Relaxed structures from a DFT study of interstitial H near the interface of HfO2 on Ga-terminated GaAs(001)

They can include metastable forms and reference structures, such as a clean host or a free molecule. Learned potentials proposed many of the starting structures, and made any amorphous part.

A periodic cell (As80Ga96H5Hf76O174, charge +1), relaxed in HSE06:
431
Lattice="11.3358 11.3358 0 -11.3358 11.3358 0 0.2078 -0.655 27.7449" pbc="T T T"
Ga -5.85 8.279 0.231
Ga 5.524 8.328 0.223
Ga -8.024 10.771 0.166
Ga 3.372 10.876 0.2
Ga -3.021 11.736 0.237
Ga 8.302 11.698 0.226
Ga -0.297 3.067 0.365
Ga 5.915 14.019 0.421
Ga -5.403 14.102 0.401
Ga -0.266 14.396 0.355
Ga 2.509 16.868 0.434
Ga 2.517 5.571 0.451
Ga 0.408 8.181 0.572
Ga 0.408 19.484 0.564
Ga -2.666 5.585 0.765
Ga -2.64 16.911 0.768
As -7.242 12.848 1.412
As -4.095 9.723 1.501
As 7.196 9.78 1.532
As -1.404 1.381 1.746
As 4.219 6.899 1.745
As 4.356 12.622 1.659
As -1.377 12.707 1.747
As -9.655 9.803 1.783
As 1.687 9.83 1.763
As 4.217 18.187 1.754
As 1.295 4.131 1.89
As 1.35 15.4 1.893
As 7.158 15.477 1.938
As -1.206 7.038 1.997
As -4.171 15.487 1.964
As -1.202 18.372 2.011
H -6.25 12.226 2.407
Ga 0.144 11.244 3.09
Ga 5.81 11.176 3.074
Ga -11.217 11.259 3.076
Ga 2.836 2.768 3.18
Ga -5.628 5.581 3.237
Ga 5.7 5.623 3.225
Ga -2.712 8.49 3.198
Ga 8.593 8.53 3.163
Ga 2.93 13.995 3.152
Ga 2.918 19.631 3.24
Ga -2.743 2.719 3.297
Ga 2.922 8.348 3.25
Ga -2.718 14.044 3.282
Ga 0.082 5.581 3.42
Ga -5.229 10.821 3.357
Ga 0.107 16.879 3.393
As -4.161 7.019 4.59
As 7.176 7.044 4.575
As -6.993 9.741 4.629
As 4.374 9.81 4.573
As -1.273 9.878 4.596
As -9.835 12.623 4.581
As -4.134 12.594 4.645
As 1.509 12.621 4.59
As 7.162 12.592 4.606
As -7.018 15.475 4.599
As 4.314 15.452 4.607
As -1.284 21.219 4.579
As -1.356 4.129 4.726
As 1.55 6.983 4.734
As -1.353 15.462 4.722
As 1.543 18.298 4.737
Ga 5.767 8.42 6.027
Ga -8.413 11.222 6.026
Ga 2.933 11.199 6.012
Ga 8.619 11.247 6.038
Ga 5.765 14.045 6.015
Ga -5.595 14.051 6.02
Ga -2.792 16.931 6.044
Ga 0.079 19.764 6.04
Ga 0.107 2.699 6.058
Ga 2.957 5.546 6.099
Ga -2.787 5.58 6.068
Ga -5.558 8.364 6.079
Ga 0.093 8.425 6.062
Ga -2.679 11.229 6.085
Ga 0.116 14.033 6.052
Ga 2.96 16.862 6.096
As -1.343 6.997 7.443
As -4.145 9.813 7.446
As 7.19 9.825 7.43
As -6.987 12.632 7.425
As 4.351 12.632 7.417
As -1.345 18.336 7.432
As -1.309 1.308 7.484
As -4.18 4.137 7.482
As 1.523 4.114 7.453
As -6.971 6.963 7.502
As 4.377 6.991 7.473
As -9.827 9.816 7.476
As 1.517 9.819 7.487
As -1.293 12.653 7.502
As 1.52 15.447 7.459
As -4.18 15.479 7.463
Ga 0.082 5.546 8.821
Ga 5.773 11.239 8.849
Ga 2.975 14.056 8.848
Ga 0.079 16.887 8.816
Ga 0.09 -0.106 8.921
Ga -2.725 2.726 8.904
Ga 2.969 2.727 8.852
Ga -5.564 5.564 8.937
Ga 5.763 5.576 8.915
Ga -8.409 8.389 8.907
Ga -2.758 8.395 8.87
Ga 2.937 8.387 8.904
Ga 8.574 8.406 8.851
Ga -5.563 11.235 8.857
Ga 0.099 11.225 8.932
Ga -2.731 14.071 8.899
As 1.506 6.901 10.25
As 1.579 1.327 10.267
As 4.341 4.137 10.302
As -1.304 4.175 10.298
As -4.153 7.019 10.329
As 7.182 7.023 10.306
As -6.962 9.831 10.29
As -1.395 9.815 10.292
As 4.38 9.832 10.288
As 9.943 9.813 10.287
As -4.161 12.635 10.294
As 7.18 12.627 10.298
As 1.582 12.663 10.27
As -1.312 15.521 10.293
As 4.338 15.471 10.311
As 1.496 18.242 10.257
Ga 0.025 8.31 11.577
Ga 0.206 14.126 11.637
Ga 0.013 19.648 11.591
Ga 0.217 2.791 11.651
Ga 2.895 5.508 11.745
Ga -2.72 5.606 11.717
Ga -8.352 11.269 11.71
Ga 2.982 11.261 11.71
Ga -5.558 14.066 11.709
Ga 5.779 14.06 11.703
Ga 2.897 16.853 11.747
Ga -2.731 16.955 11.709
Ga -5.56 8.456 11.765
Ga 5.782 8.452 11.756
Ga -2.852 11.167 11.783
Ga 8.495 11.162 11.79
As -1.228 1.334 12.908
As -9.817 9.7 12.864
As 1.516 9.693 12.863
As -1.245 12.676 12.897
As 4.342 6.986 13.046
As -4.151 4.205 13.119
As -6.997 6.996 13.069
As -4.158 15.559 13.116
As -1.355 7.007 13.166
As -6.947 12.698 13.188
As 4.387 12.699 13.182
As -1.382 18.351 13.177
As 1.525 4.111 13.272
As 1.522 15.441 13.252
As -4.273 9.81 13.355
As 7.075 9.793 13.353
Ga -0.163 10.876 14.065
Ga 11.189 10.879 14.091
Ga -2.73 13.975 14.248
Ga -2.721 2.623 14.258
Ga 2.798 8.288 14.39
Ga 2.771 19.621 14.403
Ga 5.579 5.484 14.492
Ga 0.283 5.84 14.524
Ga 5.583 16.803 14.482
Ga 0.268 17.16 14.487
Ga 3.266 14.319 14.65
Ga 3.27 2.979 14.66
Ga -2.622 8.497 14.677
Ga 8.707 8.498 14.733
Ga -5.334 11.657 14.731
Ga 6.022 11.657 14.688
O -1.514 9.95 14.947
O -3.774 12.64 14.92
O 7.612 12.585 14.915
O 9.834 9.949 14.964
O 1.665 6.969 15.087
O 1.609 18.326 15.066
O 4.299 4.381 15.32
O 4.281 15.73 15.309
H 3.374 9.271 15.439
H -8.025 9.287 15.477
O 0.559 11.222 15.73
O -10.736 11.188 15.755
O -2.273 14.314 16.035
O -2.289 2.969 16.051
O -5.372 6.039 16.195
O 5.938 6.096 16.196
O -8.204 13.316 16.161
O 3.116 13.381 16.185
O -0.252 5.443 16.274
O -3.087 7.773 16.346
O -0.204 16.75 16.255
O 8.204 7.808 16.403
O -0.401 8.125 16.492
O -5.486 12.119 16.543
O 5.833 12.184 16.477
O -0.47 19.427 16.513
O -5.843 9.039 16.774
O 5.498 9.126 16.842
Hf -0.851 10.186 16.951
Hf 10.496 10.179 16.964
Hf 1.66 12.251 17.027
Hf -3.489 12.804 17.013
Hf 7.839 12.784 17.021
O 0.783 2.756 17.145
Hf 1.443 7.031 17.148
Hf -9.641 12.235 17.058
Hf 1.357 18.301 17.133
O 3.429 18.552 17.102
O 3.503 7.274 17.191
O -2.562 11.148 17.203
O 3.33 11.127 17.156
O 8.782 11.145 17.212
O 0.77 14.091 17.168
Hf -0.92 3.815 17.286
Hf 4.237 5.26 17.266
O -7.962 11.096 17.318
Hf -0.924 15.159 17.291
Hf 4.227 16.568 17.266
Hf -4.884 7.54 17.457
Hf 6.385 7.58 17.518
O 2.209 5.15 17.622
O 2.202 16.455 17.646
O 1.714 8.995 17.8
Hf -7.58 9.192 17.767
O 1.659 20.288 17.764
Hf -1.578 7.317 17.875
Hf 3.807 9.347 17.892
Hf -1.637 18.684 17.936
Hf 4.557 12.713 17.956
Hf -6.753 12.757 18.019
O 0.05 0.279 18.199
O 0.054 11.602 18.194
O -2.071 5.307 18.302
O -7.27 14.818 18.27
O 4.085 14.806 18.284
O -2.079 16.652 18.298
O -2.169 2.334 18.571
O 6.551 13.289 18.64
O -4.74 13.4 18.594
O -2.135 13.668 18.556
O -6.011 6.121 18.7
O 5.347 6.052 18.73
O -1.031 9.149 18.735
O -1.031 20.502 18.758
Hf 1.976 3.564 18.851
O 0.22 6.941 18.86
O -3.404 7.797 18.883
O 7.891 7.823 18.935
Hf 1.981 14.871 18.866
O 0.188 18.264 18.881
O -8.873 12.891 18.982
O 2.497 12.851 18.963
O -0.075 3.862 19.194
O 4.909 11.14 19.165
O -0.072 15.214 19.197
O -6.369 8.536 19.327
O 5.028 8.443 19.37
O -6.404 11.515 19.501
Hf 0.881 8.964 19.669
Hf 0.892 20.311 19.668
Hf -0.753 12.473 19.835
Hf -0.743 1.133 19.854
O 2.535 18.675 20.048
O 2.533 7.325 20.072
O -8.62 10.085 20.055
O 2.712 10.069 20.057
Hf -1.719 4.708 20.19
Hf -1.717 16.051 20.187
Hf -3.683 13.468 20.301
Hf 7.657 13.461 20.302
O -2.515 11.794 20.418
O 8.827 11.797 20.446
Hf 4.508 6.746 20.539
Hf -6.825 6.791 20.541
O 2.279 4.589 20.589
O 2.267 15.929 20.584
O 0.216 10.745 20.673
O 0.213 22.081 20.67
O -3.631 4.119 20.831
Hf -3.403 8.068 20.824
Hf -6.483 10.028 20.799
Hf 4.862 9.977 20.806
O -3.622 15.46 20.843
Hf 7.906 8.055 20.879
O 0.794 13.221 21.032
O 0.789 1.874 21.067
O -1.608 2.759 21.083
O -2.085 6.536 21.104
Hf -9.022 11.783 21.137
Hf 2.286 11.765 21.144
O -1.611 14.089 21.074
O -2.08 17.881 21.097
O 5.028 4.753 21.31
O -4.881 6.821 21.324
O -4.564 9.706 21.254
O 6.759 9.701 21.323
O 5.021 16.128 21.291
O 6.429 6.803 21.363
O -0.192 5.096 21.541
Hf 1.445 6.391 21.502
O 0.445 8.178 21.522
O -0.196 16.433 21.541
Hf 1.437 17.733 21.477
O 0.45 19.524 21.514
O -2.086 9.397 21.621
O 9.234 9.402 21.644
O -7.839 13.508 21.744
O 3.49 13.529 21.708
O -4.567 12.522 21.832
O 6.729 12.507 21.812
O -6.936 8.347 21.97
O 4.372 8.34 21.964
O 4.134 11.269 22.132
Hf 3.395 4.066 22.241
O -7.221 11.228 22.23
Hf 3.394 15.417 22.224
Hf -3.271 10.961 22.255
Hf 8.067 10.968 22.281
Hf -0.074 3.139 22.447
Hf -4.661 4.991 22.405
O 3.221 6.214 22.444
Hf -0.073 14.476 22.433
Hf -4.659 16.308 22.424
O 3.214 17.567 22.42
Hf -0.274 9.856 22.624
Hf -0.273 21.201 22.622
O -9.739 10.773 22.758
O 1.606 10.753 22.763
Hf -1.312 6.325 23.086
Hf -1.304 17.658 23.087
O 1.632 3.898 23.23
O -1.451 11.513 23.167
O 9.893 11.529 23.17
O 1.636 15.224 23.22
O -3.367 6.271 23.341
O -3.361 17.617 23.334
Hf -6.65 12.788 23.413
Hf 4.712 12.81 23.371
O -1.432 4.26 23.542
O 0.671 6.441 23.533
O -1.428 15.587 23.537
O 0.681 17.767 23.516
O -4.989 14.416 23.567
O 6.356 14.409 23.569
O -1.243 8.329 23.738
O -1.226 19.66 23.735
Hf -7.182 7.644 23.855
Hf 4.153 7.649 23.856
O 0.326 1.997 24.036
O -5.774 5.647 24.04
O 0.323 13.32 24.013
O 5.564 5.658 24.051
O -3.709 10.257 24.06
O 7.652 10.288 24.1
O 3.894 3.42 24.211
O 3.903 14.748 24.186
O 4.345 9.784 24.426
O 2.297 8.308 24.544
O -6.984 9.762 24.479
O -8.359 12.453 24.54
O 2.981 12.451 24.49
O 2.294 19.635 24.522
O -5.305 7.996 24.59
O 6.03 8.016 24.582
Hf -8.922 10.386 24.677
Hf 2.412 10.394 24.701
O 0.152 10.229 24.785
O 5.888 12.068 24.833
O 0.155 21.566 24.775
O -5.427 12.066 24.854
Hf -0.785 0.715 25.138
Hf 1.909 2.935 25.089
Hf -0.789 12.052 25.127
Hf 1.918 14.251 25.065
O 3.337 6.144 25.236
O 3.343 17.465 25.224
O -2.201 2.169 25.303
O -1.726 6.296 25.294
Hf -3.944 6.535 25.289
Hf -5.153 9.855 25.298
Hf 6.155 9.88 25.291
O -2.204 13.501 25.3
Hf -4.207 13.721 25.289
Hf 7.125 13.703 25.314
O -1.706 17.624 25.284
Hf -3.938 17.883 25.284
Hf 1.391 6.586 25.415
Hf 1.397 17.907 25.401
O -3.578 4.406 25.524
O -3.563 15.751 25.504
Hf -1.487 4.257 25.561
O 0.607 4.585 25.589
Hf -1.447 8.801 25.633
Hf -1.477 15.592 25.558
O 0.614 15.912 25.576
Hf -1.43 20.134 25.631
Hf 4.74 4.721 25.678
Hf 4.746 16.028 25.666
O 8.001 8.349 26.129
O -3.363 8.369 26.138
O 0.511 13.133 26.445
O 0.509 1.809 26.465
O -1.785 10.686 26.466
O 9.581 10.678 26.476
O 0.073 7.925 26.561
O -8.911 10.593 26.607
O 2.479 10.638 26.619
O -5.586 14.443 26.616
O 5.733 14.405 26.638
O 3.096 15.208 26.644
O 0.092 19.248 26.556
O 3.099 3.887 26.673
O -5.49 6.227 26.695
O 5.859 6.249 26.696
O -6.264 9.247 27.218
O 5.088 9.279 27.179
O 7.302 12.255 27.208
O -4.049 12.267 27.252
H -3.128 5.943 27.514
O 1.773 6.327 27.517
H -3.118 17.244 27.507
O 1.786 17.643 27.512
O -1.322 3.745 27.573
O -1.305 15.066 27.572

A periodic cell (As80Ga96H5Hf76O174, net moment 1 μB), relaxed in HSE06:
431
Lattice="11.3358 11.3358 0 -11.3358 11.3358 0 0.2078 -0.655 27.7449" pbc="T T T"
Ga -8.027 10.83 0.149
Ga -5.826 8.316 0.241
Ga 5.518 8.318 0.23
Ga 3.374 10.866 0.21
Ga -3.049 11.716 0.242
Ga 8.309 11.696 0.231
Ga -0.281 3.065 0.372
Ga 5.922 14.021 0.439
Ga -5.449 14.072 0.39
Ga -0.271 14.389 0.37
Ga 2.506 5.552 0.453
Ga 2.518 16.879 0.452
Ga 0.407 8.169 0.576
Ga 0.42 19.5 0.571
Ga -2.652 5.586 0.769
Ga -2.65 16.897 0.779
As -7.464 13.019 1.166
As -4.113 9.744 1.528
As 7.197 9.775 1.533
As -1.395 1.375 1.748
As 4.216 6.884 1.745
As 4.357 12.62 1.663
As -1.395 12.707 1.748
As -9.637 9.814 1.786
As 1.684 9.824 1.766
As 4.22 18.211 1.754
As -4.174 4.15 1.946
As 1.284 4.138 1.913
As 1.35 15.403 1.898
As -1.215 7.053 2.007
As -4.184 15.458 1.951
As -1.202 18.372 2.004
H -6.365 12.066 2.329
Ga 0.131 11.246 3.085
Ga 5.812 11.173 3.076
Ga -11.203 11.253 3.079
Ga -8.478 14.075 3.144
Ga -5.629 5.598 3.234
Ga 2.922 8.339 3.248
Ga -2.738 8.521 3.181
Ga 8.596 8.524 3.166
Ga -5.41 11.026 3.208
Ga 2.929 13.998 3.156
Ga -5.632 16.936 3.22
Ga -2.736 2.72 3.295
Ga -2.736 14.034 3.302
Ga 2.934 19.656 3.263
Ga 0.071 5.594 3.418
Ga 0.106 16.885 3.396
As -4.158 7.029 4.587
As 7.175 7.034 4.57
As -6.955 9.747 4.628
As 4.373 9.806 4.57
As -1.28 9.88 4.594
As -9.818 12.617 4.577
As 1.505 12.62 4.586
As 7.165 12.593 4.604
As -7.014 15.453 4.593
As 4.316 15.459 4.603
As -1.282 21.217 4.58
As -1.354 4.13 4.729
As 1.551 6.981 4.738
As -4.128 12.571 4.653
As -1.353 15.463 4.718
As 1.546 18.302 4.735
Ga 0.12 2.694 6.045
Ga 5.768 8.414 6.021
Ga -8.394 11.195 6.006
Ga 2.93 11.198 6.005
Ga 8.622 11.246 6.036
Ga -5.566 14.037 6.006
Ga 5.766 14.049 6.008
Ga -2.791 16.927 6.043
Ga 0.084 19.764 6.041
Ga 2.966 5.533 6.086
Ga -2.791 5.586 6.059
Ga -5.561 8.375 6.071
Ga 0.09 8.431 6.053
Ga -2.681 11.241 6.081
Ga 0.114 14.034 6.05
Ga 2.961 16.868 6.096
As 1.525 4.113 7.45
As -1.342 6.999 7.438
As -4.14 9.815 7.445
As 7.188 9.823 7.427
As -6.983 12.631 7.412
As 4.349 12.633 7.408
As -1.345 18.336 7.432
As -1.306 1.311 7.478
As -4.18 4.14 7.479
As -6.964 6.963 7.501
As 4.376 6.988 7.47
As -9.824 9.818 7.475
As 1.515 9.821 7.485
As -1.285 12.651 7.507
As 1.522 15.447 7.456
As -4.178 15.479 7.466
Ga 2.976 2.722 8.839
Ga 0.083 5.548 8.812
Ga 8.573 8.405 8.849
Ga -5.563 11.238 8.846
Ga 5.769 11.241 8.842
Ga 2.976 14.055 8.843
Ga 0.079 16.886 8.812
Ga 0.091 -0.106 8.913
Ga -2.723 2.73 8.896
Ga -5.567 5.563 8.935
Ga 5.769 5.579 8.911
Ga -8.407 8.387 8.9
Ga -2.756 8.399 8.863
Ga 2.934 8.386 8.897
Ga 0.105 11.23 8.934
Ga -2.725 14.071 8.897
As 1.579 1.33 10.261
As 4.341 4.142 10.295
As -1.305 4.181 10.294
As 1.502 6.904 10.25
As -4.148 7.018 10.322
As 7.186 7.023 10.312
As -6.961 9.834 10.284
As -1.39 9.815 10.292
As 4.376 9.834 10.283
As 9.941 9.816 10.282
As -4.16 12.635 10.291
As 7.176 12.634 10.29
As 1.588 12.667 10.275
As -1.307 15.52 10.296
As 4.338 15.467 10.309
As 1.497 18.241 10.252
Ga 0.215 2.794 11.642
Ga 0.021 8.311 11.584
Ga 0.215 14.132 11.645
Ga 0.016 19.65 11.579
Ga 2.896 5.512 11.739
Ga -2.72 5.611 11.718
Ga 5.777 8.454 11.748
Ga -8.359 11.267 11.703
Ga 2.983 11.263 11.711
Ga -5.557 14.073 11.696
Ga 5.781 14.066 11.704
Ga 2.893 16.848 11.742
Ga -2.723 16.952 11.713
Ga -5.559 8.454 11.75
Ga -2.848 11.168 11.778
Ga 8.488 11.167 11.776
As -1.237 1.341 12.895
As -9.823 9.697 12.862
As 1.516 9.695 12.868
As -1.238 12.678 12.898
As -6.996 6.992 13.048
As 4.341 6.991 13.047
As -4.153 4.217 13.125
As -4.154 15.556 13.12
As -1.366 7.015 13.18
As -6.952 12.71 13.173
As 4.386 12.706 13.181
As -1.369 18.354 13.176
As 1.522 4.116 13.265
As -4.271 9.802 13.345
As 7.066 9.801 13.343
As 1.521 15.453 13.268
Ga -0.168 10.874 14.07
Ga 11.168 10.874 14.069
Ga -2.722 2.631 14.255
Ga -2.725 13.969 14.254
Ga 2.796 8.289 14.396
Ga 2.795 19.629 14.392
Ga 5.584 5.49 14.488
Ga 0.28 5.845 14.52
Ga 5.585 16.829 14.49
Ga 0.278 17.183 14.514
Ga 3.273 2.993 14.65
Ga -2.638 8.501 14.708
Ga 8.697 8.501 14.708
Ga -5.321 11.668 14.684
Ga 6.019 11.664 14.684
Ga 3.275 14.332 14.653
O -3.737 12.604 14.914
O 7.604 12.599 14.914
O -1.521 9.953 14.957
O 9.813 9.956 14.955
O 1.656 6.977 15.092
O 1.653 18.316 15.085
O 4.298 4.395 15.314
O 4.3 15.735 15.316
H -7.961 9.275 15.443
H 3.374 9.273 15.446
O -10.775 11.213 15.734
O 0.556 11.218 15.736
O -2.289 2.975 16.05
O -2.291 14.312 16.049
O -5.391 6.098 16.198
O 5.946 6.091 16.196
O -8.215 13.364 16.17
O 3.122 13.373 16.176
O -0.244 5.444 16.273
O -0.242 16.779 16.268
O -3.111 7.806 16.387
O 8.222 7.803 16.383
O -0.419 8.124 16.506
O -5.509 12.178 16.48
O 5.827 12.181 16.477
O -0.425 19.459 16.5
O 5.501 9.115 16.837
O -5.838 9.116 16.851
Hf -0.858 10.191 16.956
Hf 10.476 10.191 16.954
Hf -9.68 12.26 17.024
Hf 1.654 12.263 17.024
Hf -3.507 12.795 17.018
Hf 7.828 12.795 17.019
O 0.776 2.777 17.14
O 0.774 14.113 17.137
Hf 1.423 18.358 17.147
Hf 1.429 7.024 17.154
O 3.493 7.267 17.185
O -8.016 11.122 17.18
O 3.318 11.125 17.165
O 8.759 11.15 17.211
O -2.574 11.15 17.21
O 3.487 18.605 17.188
Hf -0.929 3.83 17.288
Hf 4.234 5.254 17.266
Hf -0.928 15.166 17.285
Hf 4.234 16.595 17.269
Hf -4.933 7.576 17.515
Hf 6.398 7.572 17.512
O 2.208 5.146 17.638
O 2.207 16.482 17.634
O 1.708 8.989 17.8
O 1.7 20.325 17.794
Hf -1.6 7.333 17.896
Hf -7.54 9.327 17.892
Hf 3.804 9.336 17.879
Hf -1.605 18.67 17.893
Hf -6.785 12.716 17.956
Hf 4.548 12.718 17.951
O 0.031 0.297 18.183
O 0.039 11.626 18.191
O -2.069 5.315 18.311
O -7.266 14.806 18.268
O 4.073 14.812 18.27
O -2.07 16.65 18.306
O -2.18 2.343 18.571
O -4.788 13.302 18.634
O 6.542 13.301 18.635
O -2.175 13.675 18.573
O -5.986 6.059 18.725
O 5.349 6.053 18.723
O -1.031 9.162 18.744
O -1.035 20.497 18.74
Hf 1.986 3.551 18.852
O 0.211 6.945 18.871
O -3.415 7.8 18.918
O 7.915 7.801 18.913
Hf 1.988 14.888 18.851
O 0.21 18.281 18.864
O -8.856 12.863 18.962
O 2.483 12.867 18.955
O -0.077 3.85 19.195
O -6.427 11.171 19.195
O 4.905 11.152 19.169
O -0.076 15.187 19.193
O -6.307 8.447 19.372
O 5.026 8.443 19.361
Hf 0.882 8.965 19.672
Hf 0.878 20.294 19.668
Hf -0.753 1.14 19.846
Hf -0.746 12.477 19.851
O -8.621 10.061 20.048
O 2.533 7.322 20.066
O 2.712 10.069 20.059
O 2.539 18.657 20.072
Hf -1.716 4.702 20.197
Hf -1.717 16.038 20.191
Hf -3.682 13.456 20.299
Hf 7.649 13.462 20.297
O -2.505 11.791 20.437
O 8.82 11.795 20.43
Hf -6.819 6.745 20.545
Hf 4.51 6.745 20.538
O 2.276 4.584 20.584
O 2.28 15.923 20.583
O 0.218 10.745 20.676
O 0.213 22.078 20.657
O -3.625 4.114 20.843
Hf -6.466 9.979 20.808
Hf 4.863 9.978 20.798
O -3.626 15.448 20.834
Hf -3.415 8.042 20.862
Hf 7.914 8.045 20.856
O 0.789 1.872 21.051
O -1.609 2.749 21.085
O -2.077 6.529 21.114
Hf -9.048 11.76 21.136
O 0.794 13.212 21.054
O -1.607 14.086 21.088
O -2.079 17.868 21.099
Hf 2.286 11.757 21.159
O 5.025 4.751 21.306
O 6.437 6.797 21.35
O -4.564 9.687 21.3
O 6.765 9.692 21.293
O 5.035 16.083 21.316
O -4.891 6.792 21.36
O -0.189 5.083 21.544
Hf 1.441 6.387 21.493
O 0.452 8.18 21.524
O -0.189 16.426 21.538
Hf 1.447 17.724 21.499
O 0.444 19.51 21.519
O -2.091 9.388 21.638
O 9.236 9.396 21.625
O -7.854 13.508 21.724
O 3.484 13.508 21.723
O -4.602 12.486 21.799
O 6.728 12.501 21.804
O -6.946 8.333 21.966
O 4.377 8.336 21.958
O 4.141 11.256 22.143
Hf 3.392 4.061 22.238
O -7.21 11.248 22.153
Hf 3.395 15.395 22.235
Hf -3.265 10.955 22.27
Hf 8.062 10.961 22.266
Hf -4.655 4.958 22.437
O 3.218 6.212 22.433
Hf -0.071 14.471 22.448
Hf -4.661 16.299 22.422
O 3.228 17.543 22.436
Hf -0.073 3.126 22.45
Hf -0.272 9.851 22.635
Hf -0.287 21.189 22.618
O -9.742 10.75 22.746
O 1.609 10.744 22.769
Hf -1.306 6.311 23.101
Hf -1.306 17.652 23.087
O 1.634 3.882 23.232
O -1.445 11.512 23.173
O 9.885 11.521 23.16
O 1.637 15.225 23.229
O -3.363 17.604 23.331
O -3.362 6.263 23.35
Hf -6.641 12.789 23.396
Hf 4.71 12.794 23.392
O -1.431 4.242 23.543
O 0.678 6.428 23.527
O -4.977 14.393 23.546
O -1.421 15.588 23.546
O 0.677 17.764 23.528
O 6.358 14.386 23.581
O -1.229 8.32 23.748
O -1.246 19.654 23.726
Hf -7.172 7.626 23.857
Hf 4.14 7.648 23.852
O 0.334 1.972 24.028
O 5.564 5.637 24.047
O 0.332 13.315 24.024
O -5.766 5.638 24.06
O -3.696 10.269 24.082
O 7.632 10.278 24.075
O 3.902 3.402 24.201
O 3.906 14.743 24.2
O -6.98 9.768 24.443
O 4.34 9.772 24.434
O 2.285 8.305 24.543
O -8.352 12.429 24.524
O 2.981 12.444 24.504
O 2.303 19.616 24.5
O -5.3 7.997 24.593
O 6.021 7.999 24.57
Hf -8.924 10.362 24.664
Hf 2.409 10.387 24.714
O 0.156 10.231 24.792
O -5.436 12.064 24.84
O 0.14 21.548 24.756
O 5.887 12.054 24.852
Hf -0.784 0.701 25.139
Hf 1.913 2.916 25.089
Hf -0.787 12.053 25.144
Hf 1.92 14.252 25.082
O 3.333 6.143 25.222
O 3.351 17.465 25.238
O -2.199 2.152 25.301
O -1.713 6.273 25.292
Hf -3.938 6.53 25.302
Hf -5.167 9.86 25.299
Hf 6.16 9.856 25.29
O -2.197 13.505 25.304
Hf -4.205 13.713 25.293
Hf 7.127 13.688 25.334
O -1.712 17.633 25.288
Hf -3.944 17.873 25.279
Hf 1.386 6.574 25.416
Hf 1.403 17.902 25.412
O -3.576 4.392 25.524
O -3.558 15.747 25.489
Hf -1.484 4.24 25.567
O 0.609 4.568 25.583
Hf -1.442 8.807 25.642
Hf -1.48 15.597 25.57
O 0.617 15.912 25.582
Hf -1.433 20.116 25.627
Hf 4.736 4.717 25.68
Hf 4.752 16.03 25.691
O -3.347 8.353 26.132
O 7.984 8.355 26.113
O 0.507 1.8 26.461
O -1.781 10.688 26.474
O 9.575 10.665 26.469
O 0.515 13.132 26.456
O 0.075 7.919 26.563
O -8.974 10.496 26.582
O 2.479 10.631 26.629
O -5.573 14.456 26.596
O 0.094 19.243 26.554
O 3.091 3.89 26.657
O -5.483 6.236 26.707
O 5.855 6.244 26.691
O 5.733 14.402 26.652
O 3.097 15.211 26.657
O -6.265 9.273 27.197
O 5.086 9.268 27.181
O -4.058 12.266 27.232
O 7.315 12.266 27.218
H -3.111 5.927 27.498
O 1.771 6.316 27.514
H -3.116 17.226 27.501
O 1.783 17.642 27.517
O -1.318 3.735 27.576
O -1.302 15.066 27.576
